Computed values

CH3CCHC(CH3)O on Mo(110) by rev-vdW-DF2 → shortest bond from adsorbate C to surface Mo 2.20 Å, shortest bond from adsorbate O to surface Mo 2.10 Å, longest C-C bond length within the adsorbate 1.52 Å, C-O bond length within the adsorbate 1.41 Å
InGaZnO4 with an amorphous structure, Zn atom (bonded to 5 O; to 4 O without the defect; 2.16 Å from the defect) at interstitial H (charge -1; as a hydroxyl; nearest metals Zn at 2.2 Å, Ga at 2.4 Å, Ga at 2.6 Å, In at 2.7 Å and Ga at 3.1 Å) by r2SCAN meta-GGA (remark: such values missed their lab check; a learned potential made the glass; the structure isn't a minimum in HSE06; metals trap two of the electrons, and in HSE06 such forms are almost never as stable as charge +1; includes a lasting rearrangement of the glass) → quadrupole coupling C_Q of ⁶⁷Zn 21.7 MHz, field-gradient asymmetry η 0.69
the reaction RuO4* → RuO3* + O* on Al-terminated RuAl(100) precovered with 22.3 Ru per nm², 1.07 nm² cell by optB88-vdW//rev-vdW-DF2 (remark: the same calculation in rev-vdW-DF2 missed its lab check on clean surfaces' barriers; the program warned about an electronic state; it may split as it lands; the surface itself rearranges; the layer rearranges into a lower form than its reference; the layer is metastable) → activation barrier from the adsorbed reactant 1.00 eV
Pd ad-cluster of 6 atoms on Cu(100), minimum-energy configuration found, non-reacted with the surface by DFT (PBEsol) (remark: the same calculation in r2SCAN+rVV10 missed its lab check; a larger cell may hold a lower, longer shape; rests on an intact structure that is metastable against reacting with the surface) → energy to detach one atom as an isolated adatom 0.59 eV
single Re adatom on freestanding graphene with a six-atom vacancy where one complete ring is removed by RPBE on r2SCAN+rVV10 geometries (remark: the same calculation in r2SCAN+rVV10 missed its lab check; a second code binds it more weakly) → binding energy (at its deepest site, against the free atom, positive if bound) 8.41 eV
single N-for-O substitution in an amorphous oxide with cation composition In:Ga:Zn = 2:1:2, on a fourfold-coordinated O site with Zn (1.93, 1.93 Å) and In (2.16, 2.22 Å) neighbors in the defect-free host by HSE06 (relaxed in HSE06) (remark: a learned potential made the glass; not checked against measurements, and a related check on crystals missed; one site in one model) → transition level below conduction band (+1/0) 0.90 eV, transition level below conduction band (0/-1) 1.04 eV, transition level above valence band (+1/-1) 1.39 eV, transition level above valence band (+1/0) 1.46 eV, transition level above valence band (0/-1) 1.32 eV
silanol-terminated SiO2 (α-cristobalite, (101) face) with 4.9 single ≡Si–OH sites per nm², C atom (in C7H12NZr; bonded to H, 2 C and Zr; one of 5 alike) of the adsorbed product of the step O-Zr(C5H5)(NMe2)2* → O-ZrH(C5H5)(NMe2)* + MeN=CH2 (earlier: ZrCp(NMe2)3 binds at O-H and loses NMe2 as HNMe2), adsorbate coverage of 0.61 per nm² by HSE06 ΔSCF on r2SCAN+rVV10 geometries (remark: its lab check passed, but had no case like this; the product may have lower forms) → core-level C 1s binding energy (from the vacuum level of the adsorbate-free surface, calibrated to one measured line) 290.49 eV
peroxide defect formed by hole self-trapping (charge state +2) in amorphous In-Ga-Zn-O (In:Ga:Zn = 4:1:1), on atoms within a few Å of an O site at the VBM, initial O–In bond lengths 2.05, 2.11 and 2.15 Å by r2SCAN meta-GGA (remark: a learned potential made the glass; not checked against measurements, and a related check on crystals missed; a single hole may be bound too weakly; one site in one model) → effective correlation energy U 0.10 eV
N-doped 4H-SiC (P6₃mc, 1.0×10²¹ cm⁻³, 2.08% of C sites substituted), periodic neutral impurity centers of 3m symmetry, pseudo-cubic site with a first shell of 4 Si, pristine r2SCAN lattice vectors, non-SOC calculation by HSE06 on r2SCAN geometries (remark: not checked against measurements; another form is close in energy, and other methods may prefer it) → Fermi level above the conduction band edge (undoped host with as many electrons in jellium) 0.334 eV
amorphous InGaZnO_x (In/Ga/Zn molar ratio 3/1/2), Ga atom (bonded to 4 O; 1.94 Å from the defect) at an O vacancy (charge +2; the missing O was bonded to 1 In, 1 Ga and 2 Zn; nearest metals Ga at 1.9 Å, In at 2.4 Å, Zn at 2.4 Å, Zn at 2.9 Å and Zn at 3.0 Å) by LAK on r2SCAN geometries (remark: such values missed their lab check; a learned potential made the glass; includes a lasting rearrangement of the glass) → quadrupole coupling C_Q of ⁷¹Ga 26.6 MHz
amorphous InGaZnO_x (In/Ga/Zn molar ratio 2/1/1), Zn atom (bonded to 3 O and 1 H; to 4 O without the defect; 1.73 Å from the defect) at interstitial H (charge -1; as H on metal; nearest metals Zn at 1.6 Å, Zn at 1.7 Å, In at 2.6 Å, Ga at 2.9 Å and Zn at 3.2 Å) by r2SCAN meta-GGA (remark: not checked against measurements; a learned potential made the glass; usually not the lowest form at this charge; includes a lasting rearrangement of the glass; without the cell's charged background, about 0.2 eV higher per unit of positive charge; with the core hole its sign may differ) → initial-state Zn 1s binding-energy shift (relative to its element's mean in the defect-free film) 0.61 eV, initial-state Zn 1s binding-energy shift (relative to the same atom without the defect) 0.55 eV
AlMe3 adsorbed on hydroxylated α-Al2O3(0001), with 15.3 bridging OH per nm², adsorbed without dissociation, 0.73/nm² by RPA+rSE@PBEsol//r2SCAN+rVV10 (remark: not checked against measurements; counts from the monomer, though the vapour can be largely dimers) → adsorption energy (negative if bound) -1.57 eV
Si(100) 2×1 with both atoms of every dimer bearing one H, etch step (*Si)2(*SiH)SiH + Br2(g) → (*Si)2(*SiH)SiBr + HBr(g) (Br2 replacing H), surface unit cell of 1.18 nm² by HSE06-D3(BJ)//r2SCAN+rVV10 (remark: not checked against measurements; other bonds change too) → reaction energy (from the separated reactants to the separated products) -2.02 eV, reaction energy (from the separated reactants to the adsorbed products, before desorption) -2.28 eV, desorption energy of the gaseous product 0.26 eV
gaseous RuI2(CO)3, name: tricarbonyldiiodoruthenium by ωB97M-V//ωB97X-D3(BJ) (remark: not checked against measurements; probably a little low, as the bonds to iodine come out too short) → vertical electron affinity 2.52 eV, anion vertical detachment energy 3.19 eV
hcp Ru(0001) / B20 RhSi(001) junction, stacking from bottom to top, 14:4 coincidence cell, strain ≤ 0.5%, close-packed rows rotated by 9° from one crystal to the next by LAK + Landauer transport (remark: the same calculation in r2SCAN missed its lab check on sharp joins of pure metals; an idealized interface; may not be converged; sensitive to the cell, as the crystal has few channels) → specific resistance 24.3 fΩ m², mean electron reflection probability (incident from the lower Ru) 98.0 %, mean electron reflection probability (incident from the upper RhSi) 64.8 %, Landauer conductance per area 0.03344 ×10¹⁵ S/m²
product complex of the gas-phase silylation Ta((CH3)3CN)(N(CH3)2)3 + Si2H6 → Ta((CH3)3CN)(N(CH3)2)2(SiH3) + SiH3N(CH3)2, multiplicity: singlet by r2SCAN-D4//ωB97X-D3(BJ) (remark: not checked against measurements) → enthalpy at 298 K relative to the separated reactants 9.4 kJ/mol
gas-phase dissociative electron attachment e⁻ + In(NMe2) → In⁻ + NMe2 by r2SCAN-D4//ωB97X-D3(BJ) (remark: not checked against measurements; an atom's spin-orbit lowering may be too small) → thermochemical threshold energy at 0 K 1.87 eV
t-ZrO2:Al (P42/nmc) with 6.25% Al on the cation sublattice and 1.56% charge-compensating V_O on the O sublattice, epitaxially strained to the (001) plane of the polar phase at -3% biaxial strain, in its own lowest-energy orientation, single Zr30Al2O63 SQS by DFT-LDA (remark: not checked against measurements) → computed band gap (counting any defect levels) 3.84 eV
TiAl3 (space group I4/mmm), Si on Ti's site, rich limits set by the pure elements or spontaneous vacancies, ignoring other compounds by RPBE on r2SCAN geometries (remark: not checked against measurements) → solution energy (Ti-rich, Si from bulk Si) 2.76 eV, solution energy (Al-rich, Si from bulk Si) 1.21 eV
hydrogenated amorphous silicon carbon nitride (SiCN:H) with 39 at.% H (model composition Si36N22C28H54), reaction Si-N + H2S → Si-SH + H-N of one molecule with one Si-N bond, lowest obtained in a survey of bonds of the same type by r2SCAN on r2SCAN+rVV10 geometries (remark: barely checked against measurements; the glass is a bond-switching model; probably about 0.2 eV too low, to judge by coupled cluster on molecules; not counting bonds whose product is barely a minimum; the attacked bond doesn't fully break; a higher saddle may lie on the way) → transition-state energy (relative to the free gas and the empty glass) 0.44 eV
Ni5Al3 (space group Cmmm, no. 65), 0.2 at.% Al excess, a < b by RPBE + transition-state theory with r2SCAN vibrations (remark: the same calculation in r2SCAN missed its lab check on diffusion in compounds; a lower path may exist) → Arrhenius activation energy at 300 °C of the net-transport (not tracer) diffusivity of Ni (along a) 1.98 eV, log10 of the net-transport (not tracer) diffusivity of Ni in cm²/s at 100 °C (along a) -29.2, log10 of the net-transport (not tracer) diffusivity of Ni in cm²/s at 300 °C (along a) -19.9, log10 of the net-transport (not tracer) diffusivity of Ni in cm²/s at 400 °C (along a) -17.3
the gas-phase dissociative ionization e⁻ + GeMe2Br → GeMeBr⁺ + CH3 + 2 e⁻ by PBE0-D3(BJ)//ωB97X-D3(BJ) (remark: not checked against measurements) → thermochemical threshold energy at 0 K 10.31 eV
the gas-phase dissociative electron attachment e⁻ + CH2FCHF2 → CHF2⁻ + CH2F, parent molecule: 1,1,2-trifluoroethane by ωB97M-V//ωB97X-D3(BJ) (remark: not checked against measurements) → thermochemical threshold energy at 0 K 3.25 eV
unsupported (001) nanosheet comprising 6 cationic layers of antipolar Pbca-Hf0.5Zr0.5O2, hkl relative to a 10.0 Å × 5.2 Å × 5.1 Å cell, alternating Hf and Zr cation planes, unpassivated by r2SCAN+rVV10 (remark: not checked against measurements; the k-mesh can miss a band edge) → electron affinity (from the bulk band edge, mean of both faces) 2.79 eV
gas-phase oxidative addition RhCp + CH4 → RhH(CH3)Cp by PBE0-D3(BJ)//ωB97X-D3(BJ) (remark: the same calculation in ωB97M-V missed its lab check on activation energies) → transition-state enthalpy at 298 K (relative to the separated reactants, singlet path, step 2 of 2) 3.4 kJ/mol
β-silicon nitride (space group P6_3/m, no. 176), O-on-N substitution neighboring a Ge-on-Si substitution (O_N–Ge_Si), charge state 0, total spin 1/2, N site with CN = 3 (avg. N–Si 1.73 Å), point group ≈ Cs by HSE06 hybrid DFT (remark: this charge is never the stable one) → net spin on all the Ge atoms 0.53 electrons, net spin on all the N atoms 0.44 electrons, net spin on all the O atoms 0.00 electrons, net spin on all the Si atoms 0.03 electrons
vacuum-separated ZrO2 (111) slab containing 6 cation layers and constructed from the monoclinic structure (space group P21/c), adsorbate-free by PBEsol on r2SCAN+rVV10 geometries (remark: not checked against measurements) → surface energy (mean of both faces) 1.28 J/m2, energy relative to the bulk monoclinic (P21/c) phase 329.9 meV per cation, magnitude of the difference between its faces' vacuum levels 0.00 eV
zinc oxide, Co-on-Zn substitution (Co_Zn), charge-state-specific ground-state geometry by r2SCAN meta-GGA (remark: not checked against measurements) → lowest principal value of the elastic dipole (positive if it expands the crystal) (charge +1, Fermi level at the valence band top) 0.5 eV, middle principal value of the elastic dipole (positive if it expands the crystal) (charge +1, Fermi level at the valence band top) 1.1 eV, highest principal value of the elastic dipole (positive if it expands the crystal) (charge +1, Fermi level at the valence band top) 1.9 eV
Li2AuBi (space group F-43m), r2SCAN structure by HSE06 + Boltzmann transport with a constant relaxation time (remark: the same calculation in r2SCAN missed its lab check on Hall coefficients for a constant mean free path; the lattice has imaginary phonons at 295 K in one or more functionals) → ordinary weak-field Hall coefficient at 295 K (negative if electron-like) -11.4 ×10⁻¹⁰ m³/C
amorphous In2O3, O atom (bonded to 3 In at 2.03 to 2.13 Å) (the 3rd highest in coupling of 3 such), defect-free, quenched sample 4 by LAK on r2SCAN geometries (remark: such values missed their lab check; a learned potential made the glass) → quadrupole coupling C_Q of ¹⁷O 3.30 MHz
TiI2(ads) → TiI(ads) + I(ads) on Al-terminated γ-TiAl(110) by harmonic transition-state theory on r2SCAN+rVV10//rev-vdW-DF2 (remark: the same calculation in rev-vdW-DF2 missed its lab check on barriers; the energy of spin polarization is rev-vdW-DF2's; the slab's lower magnetic state isn't used) → log10 of the forward rate constant in s⁻¹ (200 °C) 3.5, log10 of the forward rate constant in s⁻¹ (300 °C) 5.0, log10 of the forward rate constant in s⁻¹ (400 °C) 6.1, log10 of the backward rate constant in s⁻¹ (300 °C, per site at unit coverages) 11.4
amorphous InGaZnO_x (In/Ga/Zn molar ratio 5/1/6), O atom (neighbours In at 2.05 Å (which has 5 O), In at 2.15 Å (5 O), In at 2.31 Å (6 O), In at 2.54 Å (6 O); 2.59 Å from the defect) at an O vacancy (charge +2; the missing O was bonded to 3 In and 1 Zn; nearest metals In at 2.4 Å, In at 2.5 Å, Zn at 2.7 Å, In at 2.9 Å and Zn at 3.1 Å) by HSE06 ΔSCF on r2SCAN geometries (remark: not checked against measurements; a learned potential made the glass; without the cell's charged background, about 0.2 eV higher per unit of positive charge) → core-level O 1s binding-energy shift (relative to its element's mean in the defect-free film) 0.53 eV